First-principles data

r²SCAN+rVV10 predicts that Rb2(NH2)Cl (Cmcm, #63) has a formation energy per atom of -1.05 eV per atom. r2SCAN predicts that Sr3TaO5 (Cm, #8) has a formation energy per atom of -3.02 eV per atom. r²SCAN+rVV10 predicts that RhAs4 (P21/c) has a formation energy per atom of -0.30 eV per atom. r²SCAN+rVV10 gives BrF (Cmc21, #36) a formation energy per atom of -0.47 eV per atom. r²SCANh gives FeRhO3 (P63/mmc, #194) a formation energy per atom of -1.36 eV per atom. r²SCAN+U+rVV10 predicts that V2WO7 (P21, #4) has a formation energy per atom of -2.33 eV per atom. vdW-DF3-opt2 predicts that MgAl2SbAsSe4 (P3m1) has a formation energy per atom of -0.66 eV per atom. HSE06 gives Be2PN3 (Cmc21, #36) a formation energy per atom of -1.10 eV per atom. r²SCAN+rVV10 predicts that Ti2SiS5 (P1, #1) has a formation energy per atom of -1.26 eV per atom. r²SCAN+rVV10 predicts that InSn3Sb (Imma) has a formation energy per atom of 0.04 eV per atom. r2SCAN predicts that Mo5N4 (P-31m, #162) has a formation energy per atom of -0.44 eV per atom. r2SCAN predicts that NaCaNi2Ti8N12 (Pmma, #51) has a formation energy per atom of -1.42 eV per atom. r2SCAN gives ZnMo2O5 (Cm) a formation energy per atom of -1.97 eV per atom. r²SCAN+rVV10 gives FeCrTe5 (Pnnm, #58) a formation energy per atom of -0.18 eV per atom. r2SCAN predicts that BCN (Imm2, #44) has a formation energy per atom of -0.76 eV per atom. r²SCAN+rVV10 predicts that Bi2MoO5 (Pca21, #29) has a formation energy per atom of -1.63 eV per atom.